First-principles data

compound; symmetry; method; remark; reflectance R at λ = 589 nm [%]; 589 nm extinction coefficient
CrN; Pnma; r2SCAN; doubtful: two programs disagree under PBEsol; 56.43; 3.436